{"compound": "Na2TiMoO6", "space_group": "R3, #146", "method": "HSE06 hybrid DFT", "net magnetization [μ_B/atom]": 0.0}
{"compound": "Rb2LiGaF6", "space_group": "Fm-3m, #225", "method": "r2SCAN meta-GGA", "net magnetization [μ_B/atom]": 0.0}
{"compound": "La3Th", "space_group": "I4/mmm, #139", "method": "r²SCAN+rVV10", "net magnetization [μ_B/atom]": 0.0}
{"compound": "cesium tetrathioantimonate", "space_group": "R3m, #160", "method": "r²SCAN+rVV10", "net magnetization [μ_B/atom]": 0.0}
{"compound": "Li4H3", "space_group": "R3m, #160", "method": "rev-vdW-DF2", "net magnetization [μ_B/atom]": 0.0}
{"compound": "ZnSi2As2", "space_group": "I41/amd, #141", "method": "r2SCAN meta-GGA", "net magnetization [μ_B/atom]": 0.0}
{"compound": "AcBiI", "space_group": "Cmcm", "method": "vdW-DF3-opt2", "net magnetization [μ_B/atom]": 0.0}
{"compound": "KReO4(CO2)", "space_group": "I-4", "method": "r2SCAN meta-GGA", "net magnetization [μ_B/atom]": 0.0}
{"compound": "NaCu3TiSe4", "space_group": "P-43m, #215", "method": "r²SCAN+rVV10", "net magnetization [μ_B/atom]": 0.0}
{"compound": "zinc uranate", "space_group": "Imma, #74", "method": "r²SCAN+rVV10", "net magnetization [μ_B/atom]": 0.0}
{"compound": "ThAsF", "space_group": "P4/nmm, #129", "method": "r2SCAN meta-GGA", "net magnetization [μ_B/atom]": 0.0}
{"compound": "NaTaB4", "space_group": "P6/mmm, #191", "method": "r2SCAN meta-GGA", "net magnetization [μ_B/atom]": 0.0}